Computed values

r2SCAN predicts that the 24 In atoms in InGaZnO$_{4}$ (amorphous, low density, 5.53 g/cm³) (quenched sample no. 8, free of defects) (remark: such values missed their lab check, which had only other elements; a learned potential made the glass) has a mean size of the quadrupole coupling C_Q of ¹¹⁵In (over all) of 208 MHz, a mean size of the quadrupole coupling C_Q of ¹¹⁵In (over the 13 bonded to 5 O) of 230 MHz and a mean size of the quadrupole coupling C_Q of ¹¹⁵In (over the 10 bonded to 6 O) of 188 MHz.
r²SCAN with semicore states gives a-In–Ga–Zn–O with cation ratio In:Ga:Zn = 1:1:2 (no defects introduced) (remark: such values missed their lab check, which had only other elements; a learned potential made the glass) a mean size of the quadrupole coupling C_Q of ¹¹⁵In (mean over 6 quenched samples) of 228 MHz, a mean size of the quadrupole coupling C_Q of ¹¹⁵In (lowest of 6 quenched samples) of 218 MHz, a mean size of the quadrupole coupling C_Q of ¹¹⁵In (highest of 6 quenched samples) of 244 MHz and a scatter (1σ) of the mean size of the quadrupole coupling C_Q of ¹¹⁵In (over 6 quenched samples) of 12 MHz.